First-principles data

| formula | space group | case | method | result |
|---|---|---|---|---|
| Ag3P11 | Cm | +2% biaxial strain parallel to (100), zero out-of-plane strain | r2SCAN meta-GGA | lowest photon energy hν with α ≥ 10 μm⁻¹ 2.000 eV; optical reflectivity at a wavelength of 589 nm 37.29 %; 589 nm refractive index 4.040; optical constant k at λ = 589 nm 0.608; 193 nm refractive index 1.871; optical constant k at λ = 193 nm 2.059 |
| Rh3IrAl4 | P4/mmm | - | SevenNet-0 (machine-learned potential) | bulk modulus 211 GPa |